First-principles data

At the r2SCAN level, Ta2Ga3Al4 (C2/m) shows an electrons per atom (filled shells, Al 3p) of 2.1 and a band centre from the Fermi level (filled shells, Al 3p) of -4.21 eV.
At the r2SCAN level, CrCoP2 (Pmn21) shows a resistivity times mean free path along worst axis of 32.5 ×10⁻¹⁶ Ω m² and a spin polarisation of current of 23 %.
According to r2SCAN+U, AlNiAgF6 (#163) has a mean electron effective mass of 0.57 m_e.
According to r2SCAN, Al4Ga3InBa2 (#115) has a resistivity times mean free path along worst axis of 118 ×10⁻¹⁶ Ω m².